Simulation summary

| Crystal | System | Functional | Remark | Result |
|---|---|---|---|---|
| a-Al2O3 with a surface OH coverage of 7.2 per nm² | reaction O-H* + MoO2(acac)2 → O-MoO2(acac)* + Hacac (MoO2(acac)2 = bis(acetylacetonato)dioxomolybdenum) at a full inhibitor layer of bis(dimethylamino)dimethylsilane (bound by SiMe2(NMe2)2 + H* → SiC4H12N* + C2H7N; 1.8 per nm²), less one molecule per cell,, 1.11 nm² cell, gas at 10 Pa | transition-state theory on optB88-vdW//r2SCAN+rVV10 | not checked against measurements; one patch of a glass that a learned potential made; the slab has a lower form; with estimated vibrations | Arrhenius activation energy of desorption of the gaseous product (250 °C) 0.84 eV; log10 of the rate constant of desorption of the gaseous product in s⁻¹ (250 °C) 9.9 |
| amorphous HfO2 bearing 6.7 fluorine atoms per square nanometer | reaction [C4H9S]* + MoO2Cl2 → Cl* + [C4H9S]MoO2Cl at a full inhibitor layer of butanethiol (bound by BuSH + F* → C4H9S* + HF; 4.2 per nm²), less one molecule per cell,, 1.19 nm² cell, gas at 10 Pa | transition-state theory on optB88-vdW//r2SCAN+rVV10 | not checked against measurements; one patch of a glass that a learned potential made; other bonds change too; the slab has a lower form; with estimated vibrations | Arrhenius activation energy of desorption of the gaseous product (400 °C) 1.23 eV; log10 of the rate constant of desorption of the gaseous product in s⁻¹ (400 °C) 10.4 |